Relaxed structures from a DFT study of C on Si's site near the interface of SiO2 on the polar faces of 4H-SiC

They can include metastable forms and reference structures, such as a clean host or a free molecule. Learned potentials proposed many of the starting structures, and made any amorphous part.

A periodic cell (C92H8O63Si119, charge +1, net moment 1 μB), relaxed in r2SCAN:
282
Lattice="11.0972 0 0 -0.4268 11.089 0 -0.8096 0.6209 25.9901" pbc="T T T"
C 4.054 4.642 0.503
C 4.928 1.642 0.645
C 3.168 7.634 0.624
C 7.958 1.05 0.729
C 0.965 5.306 0.718
C 6.155 6.869 0.696
C 8.274 9.035 0.697
C 10.847 0.119 0.758
C 1.881 2.39 0.757
C 10.009 3.057 0.78
C 7.027 3.896 0.773
C 9.183 6.072 0.802
C 0.182 8.297 0.799
C 5.3 9.823 0.778
C 2.314 10.569 0.753
Si 3.621 2.907 1.23
Si 2.75 5.864 1.167
Si 6.588 2.183 1.345
Si 5.731 5.138 1.289
Si 7.847 7.333 1.347
Si 4.873 8.094 1.328
Si 1.894 8.829 1.339
Si 7.028 10.33 1.264
Si 1.454 0.669 1.375
Si 0.598 3.584 1.381
Si 8.732 4.323 1.384
Si -0.229 6.599 1.433
Si 9.978 9.509 1.373
Si 4.029 11.052 1.357
Si 9.629 1.372 1.491
C 2.746 5.849 3.124
C 6.592 2.156 3.233
C 3.616 2.904 3.162
C 5.724 5.117 3.193
C 7.874 7.324 3.231
C 4.875 8.078 3.215
C 1.902 8.812 3.23
C 7.032 10.318 3.189
C 4.032 11.042 3.239
C 1.465 0.675 3.258
C 9.599 1.394 3.328
C 0.615 3.615 3.261
C 8.732 4.363 3.259
C -0.224 6.578 3.285
C 9.998 9.527 3.257
Si 5.304 3.394 3.842
Si 2.336 4.133 3.821
Si 4.444 6.348 3.823
Si 6.587 8.579 3.836
Si 6.166 0.435 3.861
Si 3.181 1.185 3.856
Si 0.206 1.902 3.92
Si 8.294 2.639 3.889
Si 10.44 4.851 3.891
Si 7.433 5.601 3.854
Si 1.494 7.081 3.852
Si 9.577 7.813 3.889
Si 3.603 9.314 3.865
Si 0.616 10.034 3.88
Si 8.721 10.758 3.898
C 5.31 3.386 5.745
C 2.34 4.13 5.736
C 7.439 5.601 5.747
C 4.451 6.348 5.73
C 1.491 7.079 5.748
C 6.588 8.571 5.738
C 6.168 0.422 5.756
C 3.182 1.177 5.762
C 0.198 1.902 5.797
C 8.294 2.637 5.771
C 10.44 4.855 5.771
C 9.582 7.813 5.772
C 3.605 9.309 5.762
C 0.619 10.035 5.776
C 8.721 10.76 5.781
Si 1.48 0.673 6.408
Si 9.576 1.401 6.393
Si 6.584 2.142 6.383
Si 3.611 2.897 6.391
Si 0.637 3.633 6.386
Si 8.725 4.366 6.378
Si 5.728 5.115 6.366
Si 2.761 5.848 6.387
Si -0.218 6.583 6.377
Si 7.863 7.332 6.369
Si 4.883 8.071 6.377
Si 1.906 8.802 6.395
Si 10.009 9.537 6.405
Si 7.013 10.283 6.403
Si 4.036 11.03 6.397
C 7.859 7.34 8.246
C 1.476 0.677 8.297
C 9.571 1.398 8.267
C 6.578 2.134 8.267
C 3.611 2.892 8.291
C 0.641 3.635 8.265
C 8.727 4.365 8.256
C 5.724 5.119 8.251
C 2.757 5.849 8.286
C -0.215 6.589 8.254
C 4.884 8.07 8.273
C 1.905 8.803 8.286
C 10.008 9.542 8.289
C 7.01 10.287 8.298
C 4.033 11.027 8.296
Si 9.161 6.121 8.84
Si 7.87 0.925 8.934
Si 1.908 2.406 8.935
Si 10.036 3.113 8.863
Si 6.99 3.863 8.852
Si 4.032 4.614 8.929
Si 1.052 5.353 8.923
Si 6.163 6.837 8.903
Si 3.189 7.572 8.93
Si 0.197 8.307 8.914
Si 8.295 9.052 8.918
Si 5.306 9.786 8.939
Si 2.33 10.528 8.927
Si -0.666 11.273 8.921
Si 4.882 1.657 8.953
C 10.046 3.102 10.724
C 6.979 3.855 10.703
C 9.159 6.128 10.689
C 7.869 0.933 10.848
C 1.904 2.417 10.839
C 4.036 4.617 10.835
C 1.049 5.35 10.831
C 6.164 6.836 10.801
C 3.192 7.574 10.837
C 0.192 8.303 10.803
C 8.293 9.052 10.811
C 5.304 9.783 10.847
C 2.323 10.531 10.813
C -0.673 11.283 10.81
C 4.877 1.658 10.881
Si 8.724 4.366 11.124
Si 1.466 0.684 11.427
Si 5.767 5.102 11.411
Si -0.261 6.57 11.419
Si 7.878 7.308 11.415
Si 1.893 8.808 11.44
Si 10.009 9.552 11.416
Si 9.58 1.436 11.477
Si 6.595 2.179 11.487
Si 3.597 2.91 11.518
Si 0.597 3.63 11.473
Si 2.761 5.853 11.474
Si 4.897 8.057 11.501
Si 7.014 10.286 11.465
Si 4.016 11.005 11.497
C 8.737 4.342 12.846
C 1.474 0.684 13.279
C 5.822 5.087 13.284
C -0.284 6.54 13.318
C 7.902 7.275 13.31
C 1.879 8.802 13.312
C 10.016 9.566 13.281
C 7.016 10.283 13.348
C 9.579 1.46 13.447
C 6.604 2.197 13.439
C 0.558 3.628 13.416
C 2.782 5.862 13.374
C 4.016 10.986 13.409
C 3.577 2.93 13.474
C 4.918 8.037 13.465
Si 7.637 5.444 13.837
Si 8.351 2.891 13.918
Si 10.193 4.8 13.876
Si 1.42 7.079 13.922
Si 9.597 7.824 13.875
Si 0.616 10.053 13.909
Si 6.161 0.432 13.989
Si 3.16 1.155 13.979
Si 0.221 1.879 14.015
Si 5.325 3.453 14.01
Si 2.236 4.199 14.046
Si 4.553 6.261 13.978
Si 6.664 8.531 14.004
Si 8.726 10.786 13.951
Si 3.557 9.226 14.058
C 8.723 4.419 15.172
H 1.258 7.159 15.368
O 9.548 7.965 15.502
O 6.038 0.403 15.597
O 2.955 1.04 15.607
O 5.441 3.755 15.647
O 1.971 4.501 15.65
O 4.769 6.003 15.616
O 7.004 8.578 15.63
O 0.671 10.222 15.552
O 8.739 10.54 15.58
O 0.43 1.668 15.672
O 3.336 8.987 15.672
Si 1.534 0.554 16.244
Si 8.503 9.032 16.161
H 8.698 4.462 16.255
C 5.105 4.876 16.403
Si 2.507 5.163 17.033
H 10.376 1.705 17.097
O 2.529 6.77 17.064
Si 3.118 8.28 17.131
Si 6.214 0.723 17.158
O 4.011 4.541 17.2
O 7.399 1.808 17.304
O 6.118 5.199 17.276
O 8.795 8.997 17.722
O 4.833 1.335 17.758
O 4.581 8.229 17.789
O 1.232 11.508 17.841
O 9.964 1.464 17.939
O 6.166 10.405 17.874
O 2.101 9.103 18.082
O 1.684 4.631 18.309
Si 8.58 2.153 18.356
O 8.758 3.774 18.423
O 9.004 6.495 18.632
Si 5.632 9.084 18.649
Si 5.767 5.013 18.918
Si 8.433 7.988 18.93
O 6.821 8.066 19.041
Si 1.497 10.33 18.954
Si 4.536 2.18 19.115
O 5.471 3.463 19.237
O 2.98 2.584 19.291
Si 8.648 5.085 19.37
H 4.714 5.913 19.378
Si 1.914 3.737 19.646
O 0.085 10.028 19.666
O 8.127 1.506 19.772
O 7.104 5.29 19.791
O 4.908 9.591 19.987
O 0.484 3.127 20.107
O 2.536 10.675 20.169
O 4.98 1.198 20.315
O 9.095 8.549 20.279
O 9.621 4.86 20.641
Si 4.087 10.786 20.675
Si -1.001 9.696 20.814
O 2.453 4.653 20.9
Si -0.57 3.652 21.241
Si 8.663 1.179 21.257
O 9.217 10.975 21.269
O 9.561 2.456 21.71
O 1.06 6.731 21.744
O -0.231 9.06 22.094
O 7.358 0.954 22.216
Si 1.636 5.268 22.164
O 4.53 10.68 22.232
O 0.358 4.273 22.442
Si 0.197 7.662 22.752
Si 5.632 11.54 23.067
O 9.969 6.813 23.198
O 2.497 5.507 23.519
O 5.226 1.58 23.841
O 8.825 4.475 24.101
O 1.14 7.926 24.051
O 4.109 3.712 24.226
O 9.759 2.043 24.315
O 5.066 6.001 24.308
O 3.936 8.199 24.268
O 6.679 8.25 24.281
O 2.388 10.129 24.334
O 8.713 10.379 24.332
O 6.165 10.665 24.309
O -0.002 11.251 24.33
O 2.618 1.598 24.366
Si 9.59 5.89 24.458
Si 3.664 5.186 24.598
Si 4.074 2.215 24.745
Si 5.317 7.522 24.813
Si 2.439 8.573 24.76
Si 7.317 9.678 24.829
Si 1.497 11.332 24.897
Si 9.63 11.635 24.878
Si 8.794 3.132 25.039
O 7.441 2.149 25.327
O -0.099 5.68 25.287
O 8.557 6.78 25.354
H 0.99 3.022 25.651
H 6.246 4.503 25.668
H -0.647 8.87 25.693
H 4.46 10.454 25.675

A periodic cell (C92H8O63Si119, charge +2), relaxed in r2SCAN:
282
Lattice="11.0972 0 0 -0.4268 11.089 0 -0.8096 0.6209 25.9901" pbc="T T T"
C 4.052 4.642 0.5
C 4.926 1.643 0.642
C 3.167 7.635 0.619
C 7.959 1.051 0.721
C 0.96 5.303 0.707
C 6.156 6.87 0.692
C 8.275 9.036 0.693
C 2.314 10.571 0.749
C 10.847 0.12 0.754
C 1.88 2.392 0.753
C 10.007 3.056 0.775
C 7.024 3.896 0.769
C 9.185 6.069 0.79
C 0.183 8.299 0.794
C 5.299 9.825 0.774
Si 3.619 2.909 1.227
Si 2.75 5.87 1.163
Si 6.582 2.184 1.341
Si 5.727 5.14 1.285
Si 7.844 7.34 1.345
Si 4.872 8.096 1.324
Si 1.895 8.833 1.335
Si 7.025 10.332 1.259
Si 1.453 0.67 1.371
Si 0.593 3.584 1.379
Si 8.728 4.321 1.38
Si -0.229 6.607 1.433
Si 9.976 9.513 1.37
Si 4.026 11.054 1.353
Si 9.628 1.373 1.489
C 2.744 5.85 3.121
C 6.592 2.156 3.23
C 3.616 2.904 3.16
C 5.724 5.117 3.19
C 7.875 7.324 3.227
C 4.875 8.078 3.212
C 1.902 8.813 3.227
C 7.032 10.318 3.185
C 4.032 11.042 3.237
C 1.465 0.676 3.256
C 9.598 1.395 3.326
C 0.614 3.616 3.258
C 8.731 4.364 3.255
C -0.224 6.578 3.281
C 9.998 9.528 3.254
Si 5.303 3.395 3.84
Si 2.335 4.134 3.819
Si 4.443 6.35 3.821
Si 6.585 8.581 3.834
Si 6.164 0.436 3.86
Si 3.179 1.187 3.855
Si 0.205 1.903 3.919
Si 8.293 2.64 3.887
Si 10.438 4.851 3.889
Si 7.431 5.602 3.852
Si 1.495 7.084 3.85
Si 9.576 7.816 3.888
Si 3.602 9.316 3.864
Si 0.615 10.036 3.879
Si 8.72 10.76 3.897
C 5.31 3.386 5.742
C 2.34 4.131 5.734
C 7.439 5.602 5.745
C 4.451 6.348 5.727
C 1.491 7.079 5.747
C 6.588 8.571 5.735
C 6.168 0.422 5.755
C 3.182 1.177 5.76
C 0.198 1.903 5.795
C 8.294 2.638 5.77
C 10.44 4.856 5.769
C 9.582 7.813 5.77
C 3.606 9.309 5.76
C 0.62 10.035 5.775
C 8.721 10.76 5.78
Si 1.481 0.673 6.408
Si 9.577 1.401 6.392
Si 6.585 2.141 6.383
Si 3.611 2.896 6.39
Si 0.637 3.633 6.386
Si 8.725 4.366 6.377
Si 5.728 5.114 6.365
Si 2.761 5.848 6.386
Si -0.217 6.583 6.376
Si 7.864 7.331 6.368
Si 4.883 8.07 6.376
Si 1.907 8.802 6.395
Si 10.011 9.537 6.404
Si 7.014 10.282 6.403
Si 4.036 11.03 6.397
C 5.723 5.12 8.249
C 7.859 7.34 8.244
C 1.476 0.678 8.297
C 9.571 1.399 8.267
C 6.577 2.134 8.267
C 3.611 2.893 8.29
C 0.641 3.636 8.266
C 8.726 4.366 8.255
C 2.757 5.85 8.285
C -0.215 6.589 8.253
C 4.884 8.07 8.272
C 1.905 8.804 8.285
C 10.008 9.543 8.288
C 7.01 10.287 8.297
C 4.033 11.027 8.295
Si 9.162 6.121 8.841
Si 7.87 0.924 8.936
Si 1.909 2.406 8.937
Si 10.036 3.113 8.865
Si 6.99 3.862 8.852
Si 4.033 4.613 8.93
Si 1.053 5.352 8.925
Si 6.164 6.837 8.904
Si 3.19 7.571 8.931
Si 0.199 8.306 8.915
Si 8.296 9.051 8.919
Si 5.307 9.785 8.94
Si 2.331 10.527 8.928
Si -0.664 11.272 8.922
Si 4.883 1.657 8.954
C 10.047 3.101 10.727
C 6.978 3.855 10.702
C 9.159 6.129 10.688
C 7.869 0.933 10.848
C 1.904 2.418 10.839
C 4.036 4.617 10.834
C 1.05 5.351 10.831
C 6.164 6.837 10.8
C 3.192 7.575 10.836
C 0.192 8.303 10.803
C 8.292 9.052 10.811
C 5.304 9.783 10.847
C 2.323 10.531 10.813
C -0.674 11.284 10.81
C 4.877 1.658 10.882
Si 8.719 4.371 11.126
Si 1.465 0.686 11.43
Si 5.764 5.105 11.414
Si -0.263 6.571 11.423
Si 7.876 7.31 11.418
Si 1.892 8.81 11.444
Si 10.007 9.554 11.42
Si 9.578 1.437 11.484
Si 6.593 2.18 11.492
Si 3.596 2.913 11.523
Si 0.596 3.632 11.479
Si 2.76 5.855 11.479
Si 4.896 8.059 11.506
Si 7.013 10.287 11.469
Si 4.015 11.007 11.502
C 8.743 4.336 12.848
C 1.476 0.683 13.28
C 5.826 5.085 13.285
C -0.283 6.538 13.319
C 7.905 7.272 13.309
C 1.881 8.801 13.314
C 10.017 9.564 13.283
C 7.018 10.281 13.349
C 9.581 1.458 13.449
C 6.605 2.195 13.441
C 0.561 3.627 13.418
C 2.785 5.861 13.376
C 4.017 10.984 13.411
C 3.579 2.929 13.476
C 4.921 8.035 13.464
Si 7.637 5.444 13.843
Si 8.35 2.891 13.926
Si 10.193 4.801 13.883
Si 1.42 7.08 13.929
Si 9.597 7.824 13.881
Si 0.616 10.054 13.915
Si 6.161 0.431 13.996
Si 3.16 1.155 13.986
Si 0.222 1.88 14.023
Si 5.325 3.453 14.018
Si 4.554 6.262 13.985
Si 6.665 8.531 14.01
Si 8.726 10.785 13.958
Si 2.236 4.201 14.054
Si 3.557 9.226 14.065
C 8.721 4.421 15.175
H 1.256 7.158 15.375
O 9.548 7.965 15.505
O 6.038 0.398 15.6
O 2.956 1.039 15.61
O 5.447 3.755 15.649
O 4.774 6.004 15.618
O 7.006 8.575 15.631
O 0.671 10.224 15.554
O 8.74 10.538 15.583
O 0.434 1.67 15.674
O 1.967 4.502 15.653
O 3.336 8.982 15.674
Si 8.503 9.03 16.17
Si 1.535 0.554 16.253
H 8.694 4.465 16.258
C 5.106 4.876 16.411
Si 2.506 5.161 17.04
H 10.387 1.728 17.116
O 2.529 6.768 17.062
Si 3.117 8.277 17.138
Si 6.216 0.718 17.164
O 4.01 4.537 17.197
O 7.401 1.803 17.3
O 6.117 5.198 17.281
O 8.797 8.996 17.728
O 4.834 1.331 17.758
O 4.581 8.226 17.791
O 1.234 11.509 17.847
O 9.965 1.464 17.944
O 6.167 10.399 17.875
O 2.097 9.102 18.081
O 1.685 4.625 18.312
Si 8.579 2.153 18.357
O 8.757 3.775 18.415
O 9.006 6.493 18.629
Si 5.634 9.079 18.654
Si 5.77 5.01 18.926
Si 8.434 7.984 18.935
O 6.822 8.06 19.041
Si 1.496 10.327 18.959
Si 4.54 2.175 19.118
O 5.477 3.457 19.233
O 2.985 2.582 19.293
Si 8.651 5.083 19.367
H 4.713 5.905 19.383
Si 1.916 3.73 19.651
O 0.081 10.027 19.665
O 8.122 1.509 19.772
O 7.109 5.288 19.794
O 4.91 9.585 19.992
O 0.488 3.119 20.113
O 2.536 10.669 20.172
O 4.983 1.192 20.316
O 9.095 8.544 20.285
O 9.626 4.856 20.636
Si 4.086 10.78 20.676
Si 10.093 9.697 20.813
O 2.453 4.65 20.903
Si -0.569 3.648 21.24
Si 8.661 1.18 21.255
O 9.212 10.975 21.267
O 9.56 2.455 21.712
O 1.061 6.732 21.742
O -0.23 9.067 22.096
O 7.359 0.954 22.219
Si 1.633 5.268 22.161
O 4.527 10.677 22.235
O 0.354 4.276 22.444
Si 0.197 7.666 22.744
Si 5.63 11.538 23.063
O 9.967 6.817 23.191
O 2.491 5.509 23.521
O 5.228 1.577 23.846
O 8.819 4.477 24.099
O 1.137 7.928 24.05
O 4.112 3.714 24.225
O 9.756 2.042 24.313
O 5.067 6 24.307
O 3.937 8.2 24.265
O 6.686 8.245 24.282
O 2.391 10.131 24.332
O 8.715 10.376 24.331
O 6.164 10.663 24.308
O -0.002 11.25 24.327
O 2.615 1.603 24.365
Si 9.587 5.891 24.443
Si 3.663 5.186 24.59
Si 4.073 2.215 24.738
Si 2.439 8.574 24.75
Si 5.317 7.522 24.805
Si 7.317 9.678 24.821
Si 1.498 11.334 24.888
Si 9.63 11.634 24.87
Si 8.791 3.132 25.032
O 7.438 2.148 25.326
O -0.106 5.692 25.287
O 8.562 6.783 25.355
H 0.989 3.024 25.647
H 6.243 4.501 25.663
H -0.646 8.871 25.689
H 4.459 10.455 25.67

A periodic cell (C92H8O63Si119), relaxed in r2SCAN:
282
Lattice="11.0972 0 0 -0.4268 11.089 0 -0.8096 0.6209 25.9901" pbc="T T T"
C 4.055 4.636 0.503
C 4.933 1.634 0.642
C 3.165 7.628 0.624
C 7.955 1.045 0.736
C 0.966 5.302 0.724
C 6.153 6.865 0.696
C 8.274 9.029 0.702
C 10.846 0.117 0.755
C 1.881 2.384 0.755
C 10.009 3.053 0.778
C 7.027 3.893 0.775
C 9.18 6.07 0.805
C 0.179 8.293 0.798
C 5.299 9.817 0.777
C 2.314 10.565 0.751
Si 3.622 2.898 1.23
Si 2.747 5.855 1.169
Si 5.733 5.133 1.293
Si 7.849 7.323 1.349
Si 4.872 8.088 1.331
Si 1.891 8.822 1.339
Si 7.029 10.324 1.267
Si 1.454 0.664 1.375
Si 6.591 2.178 1.35
Si 0.6 3.58 1.38
Si 8.733 4.321 1.384
Si -0.23 6.588 1.43
Si 9.98 9.504 1.374
Si 4.03 11.045 1.358
Si 9.628 1.368 1.491
C 2.743 5.846 3.123
C 6.587 2.155 3.236
C 3.613 2.9 3.159
C 5.721 5.115 3.193
C 7.869 7.322 3.232
C 4.871 8.075 3.215
C 1.898 8.809 3.228
C 7.027 10.315 3.189
C 4.028 11.039 3.238
C 1.461 0.671 3.256
C 9.595 1.391 3.327
C 0.611 3.612 3.259
C 8.729 4.36 3.258
C -0.229 6.575 3.284
C 9.993 9.526 3.256
Si 5.302 3.39 3.843
Si 2.333 4.128 3.82
Si 4.441 6.344 3.823
Si 1.489 7.076 3.849
Si 6.585 8.575 3.837
Si 6.164 0.432 3.861
Si 3.177 1.181 3.855
Si 0.202 1.898 3.92
Si 8.291 2.637 3.89
Si 10.437 4.847 3.89
Si 7.431 5.598 3.854
Si 9.574 7.808 3.887
Si 3.599 9.31 3.864
Si 0.612 10.03 3.879
Si 8.718 10.755 3.898
C 5.303 3.385 5.745
C 2.333 4.129 5.733
C 7.433 5.6 5.747
C 4.445 6.347 5.729
C 1.483 7.078 5.746
C 6.581 8.571 5.738
C 6.16 0.422 5.755
C 3.174 1.176 5.759
C 0.19 1.901 5.795
C 8.288 2.637 5.771
C 10.432 4.854 5.77
C 9.575 7.812 5.77
C 3.598 9.308 5.76
C 0.612 10.034 5.774
C 8.714 10.76 5.781
Si 1.471 0.673 6.406
Si 9.568 1.401 6.394
Si 6.576 2.143 6.382
Si 3.603 2.897 6.389
Si 0.629 3.633 6.384
Si 8.717 4.366 6.379
Si 5.721 5.115 6.365
Si 2.752 5.848 6.384
Si -0.227 6.583 6.375
Si 7.855 7.332 6.368
Si 4.875 8.071 6.375
Si 1.898 8.802 6.392
Si 10 9.537 6.403
Si 7.006 10.284 6.402
Si 4.027 11.03 6.394
C 5.717 5.117 8.25
C 7.851 7.339 8.245
C 1.466 0.676 8.295
C 9.562 1.4 8.269
C 6.57 2.135 8.266
C 3.602 2.891 8.289
C 0.631 3.635 8.262
C 8.718 4.365 8.258
C 2.747 5.848 8.282
C -0.225 6.588 8.252
C 4.876 8.07 8.27
C 1.895 8.803 8.282
C 9.999 9.543 8.288
C 7.003 10.29 8.297
C 4.023 11.027 8.292
Si 9.15 6.121 8.84
Si 7.858 0.93 8.936
Si 4.874 1.659 8.946
Si 1.895 2.408 8.929
Si 10.027 3.116 8.864
Si 6.98 3.864 8.853
Si 4.022 4.616 8.922
Si 1.04 5.353 8.917
Si 6.152 6.837 8.899
Si 3.178 7.573 8.922
Si 0.186 8.308 8.909
Si 8.284 9.054 8.915
Si 5.297 9.79 8.931
Si 2.318 10.53 8.922
Si -0.678 11.274 8.917
C 10.036 3.107 10.728
C 6.97 3.855 10.707
C 9.147 6.127 10.69
C 1.89 2.416 10.834
C 4.025 4.616 10.827
C 1.038 5.35 10.827
C 6.152 6.835 10.798
C 3.181 7.576 10.827
C 0.179 8.303 10.799
C 8.279 9.055 10.81
C 5.296 9.79 10.837
C 2.311 10.531 10.811
C -0.687 11.284 10.809
C 7.855 0.941 10.858
C 4.869 1.657 10.873
Si 8.716 4.363 11.129
Si 1.454 0.683 11.419
Si 5.755 5.097 11.408
Si -0.27 6.569 11.411
Si 7.866 7.307 11.409
Si 1.882 8.804 11.43
Si 9.998 9.552 11.409
Si 9.571 1.439 11.475
Si 6.577 2.184 11.499
Si 3.588 2.904 11.496
Si 0.591 3.631 11.474
Si 2.752 5.851 11.459
Si 4.889 8.065 11.48
Si 7.004 10.289 11.462
Si 4.008 11.007 11.486
C 8.716 4.348 12.854
C 1.455 0.683 13.276
C 5.798 5.09 13.288
C -0.297 6.541 13.313
C 7.885 7.279 13.306
C 1.864 8.798 13.305
C 10 9.568 13.277
C 7.003 10.294 13.35
C 3.561 2.916 13.428
C 0.554 3.637 13.442
C 2.771 5.861 13.358
C 4.907 8.06 13.43
C 4.003 10.991 13.401
C 9.565 1.468 13.455
C 6.572 2.213 13.484
Si 7.612 5.448 13.836
Si 8.332 2.897 13.926
Si 10.177 4.805 13.876
Si 4.54 6.299 13.937
Si 1.412 7.07 13.915
Si 9.584 7.823 13.859
Si 0.604 10.048 13.897
Si 8.715 10.791 13.945
Si 6.142 0.433 13.998
Si 3.145 1.155 13.957
Si 0.211 1.88 14.019
Si 5.263 3.477 14.044
Si 2.264 4.182 14.025
Si 6.652 8.537 13.993
Si 3.545 9.231 14.033
C 8.703 4.429 15.177
H 1.269 7.117 15.369
O 9.543 7.96 15.489
O 0.667 10.211 15.544
O 2.949 1.044 15.59
O 4.817 6.159 15.566
O 6.998 8.584 15.623
O 3.325 8.995 15.649
O 8.736 10.54 15.579
O 5.587 11.446 15.615
O 0.42 1.65 15.683
O 5.128 3.817 15.683
O 2.194 4.407 15.658
Si 8.501 9.027 16.144
Si 1.539 0.539 16.232
H 8.685 4.475 16.261
C 4.802 5.005 16.409
Si 2.913 5.136 16.927
O 2.637 6.728 17.044
H 10.337 1.631 17.062
Si 3.16 8.261 17.097
Si 6.18 0.69 17.17
O 7.329 1.817 17.316
O 5.801 5.221 17.353
O 4.63 8.286 17.726
O 8.812 8.97 17.706
O 4.78 1.274 17.776
O 1.264 11.47 17.83
O 9.916 1.403 17.905
O 6.191 10.418 17.936
O 2.12 9.047 18.067
Si 8.549 2.114 18.335
O 2.253 4.476 18.254
O 8.751 3.732 18.401
O 8.964 6.433 18.605
Si 5.665 9.057 18.658
Si 8.456 7.949 18.901
Si 1.545 10.287 18.936
Si 5.644 4.997 18.973
O 6.852 8.034 19.033
Si 4.497 2.06 19.169
O 5.251 3.459 19.219
Si 8.592 5.035 19.345
O 2.938 2.348 19.515
O 4.512 6 19.526
Si 2.036 3.679 19.637
O 7.04 5.199 19.75
O 0.137 10.009 19.672
O 8.113 1.487 19.765
O 0.493 3.297 19.946
O 4.957 9.493 20.031
O 2.608 10.616 20.144
H 3.905 5.67 20.202
O 9.167 8.474 20.239
O 5.097 1.102 20.311
O 9.537 4.819 20.643
Si 4.148 10.706 20.692
Si -0.969 9.647 20.79
O 2.521 4.626 20.913
Si 8.691 1.138 21.23
Si -0.557 3.651 21.157
O 9.202 10.902 21.22
O 9.675 2.377 21.616
O 1.076 6.692 21.734
O -0.211 9.025 22.084
O 7.401 0.949 22.221
Si 1.65 5.232 22.164
O 4.577 10.638 22.252
O 0.378 4.225 22.373
Si 0.212 7.628 22.749
Si 5.665 11.536 23.073
O 9.985 6.779 23.188
O 2.494 5.467 23.523
O 5.232 1.581 23.81
O 1.158 7.894 24.041
O 8.826 4.465 24.094
O 4.128 3.706 24.228
O 9.736 2.032 24.296
O 5.057 6.004 24.299
O 3.934 8.201 24.267
O 6.669 8.259 24.277
O 2.366 10.116 24.324
O 8.726 10.363 24.333
O 6.191 10.685 24.329
O -0.001 11.269 24.323
O 2.636 1.586 24.359
Si 9.589 5.879 24.466
Si 3.669 5.173 24.613
Si 4.091 2.205 24.744
Si 5.314 7.523 24.818
Si 2.438 8.566 24.767
Si 7.326 9.673 24.841
Si 1.497 11.33 24.899
Si 9.628 11.634 24.879
Si 8.787 3.126 25.042
O 7.429 2.155 25.328
O -0.098 5.662 25.283
O 8.55 6.775 25.343
H 0.989 3.016 25.65
H 6.245 4.499 25.67
H -0.652 8.869 25.693
H 4.457 10.449 25.675
